Simulation summary

According to RPBE//rev-vdW-DF2, B-precovered Ir(111) (23.3 × 10¹⁴ B cm⁻²): H2* → 2 H* (1.03 nm² cell) (remark: not checked against measurements; the search may have missed a lower arrangement of the layer) has a reaction energy with each species adsorbed separately of -1.35 eV.
According to HSE06 on r²SCAN geometries, a Zn atom (bonded to 4 O; 3.06 Å from the defect) at an O vacancy (charge +2; the missing O was bonded to 2 In and 2 Zn; nearest metals Zn at 2.3 Å, In at 2.5 Å, Zn at 3.1 Å, Ga at 3.3 Å and In at 3.3 Å) in low-density amorphous structure of InGaZnO4 at 5.24 grams per cubic centimetre (remark: such values missed their lab check; a learned potential made the glass) has a ⁶⁷Zn quadrupole coupling constant (C_Q) of -35.3 MHz.